Computed values

| compound | case | method | remark | result |
|---|---|---|---|---|
| amorphous In-Ga-Zn oxide (In:Ga:Zn = 2:1:1) | Ga atom (neighbours O at 1.80, 1.90 and 1.98 Å; nearest metal In at 2.99 Å; 1.69 Å from the defect) with the most spin in its sphere at an O vacancy with one H 3.4 Å away (charge 0; as H on metal; the missing O was bonded to 3 In and 1 Zn; the metals nearest to the vacant site are Ga at 1.7 Å, In at 1.8 Å, In at 2.3 Å, Zn at 2.9 Å and In at 3.6 Å) | LAK on r²SCAN geometries | not checked against measurements; a learned potential made the glass; the isotropic part lacks core polarization; this form is never the stable one in HSE06 | Ga-69 isotropic HFCC 2490 MHz; ⁶⁹Ga principal HFCC (smallest in magnitude) 2415 MHz; ⁶⁹Ga hyperfine principal value (intermediate in magnitude) 2419 MHz; ⁶⁹Ga HFC tensor principal value of greatest magnitude 2635 MHz |
| gallium zinc oxide (amorphous, 1 Ga per 2 Zn) | Ga atom (neighbours O at 1.85, 1.92, 1.94, 2.05 and 2.08 Å; nearest metal Ga at 2.79 Å; 5.01 Å from the defect) at an O vacancy holding one H (charge 0; as H on metal; the missing O was bonded to 4 Zn; nearest metals Zn at 1.5 Å, Zn at 1.6 Å, Zn at 1.8 Å, Zn at 2.4 Å and Zn at 3.5 Å) | LAK on r²SCAN geometries | not checked against measurements; a learned potential made the glass; the isotropic part lacks core polarization; this form is never the stable one in HSE06 | Ga-69 isotropic HFCC 29.6 MHz; ⁶⁹Ga principal HFCC (smallest in magnitude) 27.2 MHz; ⁶⁹Ga hyperfine principal value (intermediate in magnitude) 27.7 MHz; ⁶⁹Ga HFC tensor principal value of greatest magnitude 33.8 MHz |
| amorphous Ga-Zn oxide (Ga:Zn = 2:1) | Ga atom (neighbours O at 1.85, 1.88, 1.89, 1.97 and 2.04 Å; nearest metal Zn at 2.85 Å; 3.62 Å from the defect) at an O vacancy (charge +1; the missing O was bonded to 2 Ga and 1 Zn; nearest metals Ga at 1.6 Å, Zn at 1.8 Å, Ga at 3.1 Å, Zn at 3.3 Å and Ga at 3.5 Å) | HSE06 on r²SCAN geometries | not checked against measurements; a learned potential made the glass; this method's Ga and In couplings were 30 to 70% too small in two measured radicals; the isotropic part lacks core polarization; this form is never the stable one in HSE06 | Ga-69 isotropic HFCC 33.6 MHz; ⁶⁹Ga principal HFCC (smallest in magnitude) 31.7 MHz; ⁶⁹Ga hyperfine principal value (intermediate in magnitude) 33.0 MHz; ⁶⁹Ga HFC tensor principal value of greatest magnitude 36.0 MHz |
| amorphous oxide with a metal composition of In:Ga:Zn = 1:1:2 | Ga atom (neighbours O at 1.87, 1.91 and 1.91 Å; nearest metal Zn at 2.89 Å; 3.44 Å from the defect) with the most spin in its sphere at an O vacancy holding one H (charge 0; as H on metal; the missing O was bonded to 2 Ga and 1 Zn; nearest metals Ga at 1.5 Å, Zn at 2.0 Å, In at 3.0 Å, Zn at 3.2 Å and Zn at 3.3 Å) | HSE06 on r²SCAN geometries | not checked against measurements; a learned potential made the glass; this method's Ga and In couplings were 30 to 70% too small in two measured radicals; the isotropic part lacks core polarization; this form is never the stable one in HSE06 | Ga-69 isotropic HFCC 3420 MHz; ⁶⁹Ga principal HFCC (smallest in magnitude) 3344 MHz; ⁶⁹Ga hyperfine principal value (intermediate in magnitude) 3346 MHz; ⁶⁹Ga HFC tensor principal value of greatest magnitude 3571 MHz |
| indium gallium oxide (amorphous, 1 In per 2 Ga) | Ga atom (neighbours O at 1.83, 1.84 and 1.86 Å; nearest metal Ga at 3.11 Å; 2.56 Å from the defect) with the most spin in its sphere at an O vacancy holding one H (charge 0; as H on metal; the missing O was bonded to 3 Ga; nearest metals Ga at 1.6 Å, Ga at 2.2 Å, Ga at 2.6 Å, Ga at 2.8 Å and Ga at 3.1 Å) | r²SCAN | not checked against measurements; a learned potential made the glass; this method's Ga and In couplings were 30 to 70% too small in two measured radicals; the isotropic part lacks core polarization; this form is never the stable one in HSE06 | Ga-69 isotropic HFCC 1412 MHz; ⁶⁹Ga principal HFCC (smallest in magnitude) 1355 MHz; ⁶⁹Ga hyperfine principal value (intermediate in magnitude) 1359 MHz; ⁶⁹Ga HFC tensor principal value of greatest magnitude 1522 MHz |
| amorphous oxide with a metal composition of In:Ga:Zn = 1:3:2 | metal with the most spin at an O vacancy holding one H (charge 0; with one electron trapped on metals) | LAK on r²SCAN geometries | not checked against measurements; a learned potential made the glass; the isotropic part lacks core polarization; such forms are almost never the stable ones; some sites may ionize in a larger cell; some sites have a separate and much higher structure than the next lower charge's | isotropic ⁶⁹Ga hyperfine coupling, mean over 17 sites where that is Ga 2243 MHz; lowest isotropic hyperfine constant a_iso for ⁶⁹Ga of 17 sites where that is Ga 567 MHz; maximum ⁶⁹Ga A_iso over 17 sites where that is Ga 4061 MHz; 1σ scatter of the gallium-69 isotropic hyperfine interaction over 17 sites where that metal is Ga 989 MHz |